Within HSE06, an O dopant on an As site (O_As) in Al2SbAs (space group P-4m2, no. 115) (alloy with ordered site occupancies) is found to have a distance from the O atom to its nearest neighbour, Al (charge +1) of 1.90 Å, a displacement of the O atom from the lattice site (charge +1) of 0.65 Å, a distance from the O atom to its nearest neighbour, Al (charge -1) of 1.85 Å and a displacement of the O atom from the lattice site (charge -1) of 0.91 Å.